DFT results

Formula  Space group  System  Method  Remark  Result
BaSrF2  -  film with its surfaces parallel to the (11-20) planes, roughly 9 angstroms thick, using the ordered phase's crystallographic axes, outermost barium atoms replaced by radium  HISS  -  theoretical E_gap 0.00 eV
ZnReF6  R-3  -  HSE06  -  theoretical HOMO-LUMO gap 3.953 eV; highest spin magnetic moment among all atomic sites 1.815 μ_B
hexagonal MgB2  -  -  N12  -  density of electronic states g(E) within roughly 0.4 eV on either side of the Fermi level 0.225 states/eV per atom
Pb3Zr2TiO9  Cm  silver dopant on a lead site (7-fold site), substitution level 1/9  LDA  doubtful: it includes the strain energy of another functional's geometry  substitutional energy 3.52 eV
tetragonal scheelite BiVO4  I41/a  Cr substituting for V, 1 in 4  vdW-DF-cx  -  total magnetic moment per cell 1 μ_B; highest spin magnetic moment among all atomic sites 0.820 μ_B
Ca5Ir3O12  P-62m  chlorine dopant on an oxygen site (4-fold site), substitution level 1/24  LDA  doubtful: it includes the strain energy of another functional's geometry  substitutional energy 1.73 eV
Cd2GeSiP4  I-4  -  PBEsol  -  bulk modulus B0 78 GPa
Al2InGaSe2S2  Cm  -  TPSSh  doubtful: it includes the strain energy of another functional's geometry  enthalpy of mixing ΔH_mix from the Cm end members In3GaSe2S2 and Al3GaSe2S2 -1.551 meV atom⁻¹
Sc6CuAuAl4  I4/mmm  -  WC  -  density of electronic states g(E) within roughly 0.4 eV on either side of the Fermi level 0.721 states/eV per atom
NbW2Mo4  I4mm  -  PET-OMat-S (machine-learned potential)  -  atomic volume 16.2 Å³/atom
RhPdNiAl  F-43m  neutral nickel antisite on the palladium site, 32 atoms/cell  r2SCAN  -  average outward movement of the atoms coordinating the defect site -0.079 Å; maximum change in position of a host atom 0.090 Å
Zr4NiS8  C2/m  -  r2SCAN  without LO-TO splitting  ω_max(Γ) 343 1/cm
YLu2AlN  P4/mmm  -  PBEsol  -  atomic volume 19.8 Å³/atom
Hf2Zr2WC5  R3m  -  r2SCAN  -  lattice parameter a 3.254 Å; lattice constant c 39.90 Å
Sr4PSbICl  P2/m  -  PET-MAD-S 1.6 (machine-learned potential)  -  ΔEf -1.75 eV atom⁻¹
CsLiTeCl6  P312  (11-20) surface, 9.9 Å film  HSE06  -  theoretical E_gap 2.50 eV
Pb6Cd2TeSSe6  I4mm  -  PBEsol  -  atomic volume 27.4 Å³/atom
Au3Cu2  R-3m  platinum dopant on a gold site (next to 9 Au and 3 Cu), substitution level 1/21  r2SCAN  -  density of electronic states g(E) within roughly 0.4 eV on either side of the Fermi level 0.294 states/eV per atom
Hf3Co  Cmcm  -  HSE12s  -  atomic volume 19.6 Å³/atom
LaNi2Al5  Immm  (010) surface, 10.5 Å film  r2SCAN  -  theoretical E_gap 0.00 eV
Ta4Mo3  I4/mmm  -  HSE06  -  density of electronic states g(E) within roughly 0.4 eV on either side of the Fermi level 0.766 states/eV per atom
YNi2Zn(001)  Pmma  d_slab = 13.0 Å  SG4  doubtful: it includes the strain energy of another functional's geometry  E_surf 1.06 J m-2
GaB2P3  Cm  neutral B vacancy (site 4 of 4), 24-atom cell, from the pure elements  r2SCAN+rVV10  doubtful: the cell, or its vacuum, may be too small for this result  defect formation energy 2.43 eV
LaPdP  P63/mmc  Zn substituting for Pd, 1 in 8  r2SCAN+SOC  doubtful  density of electronic states g(E) within roughly 0.4 eV on either side of the Fermi level 0.467 states/eV per atom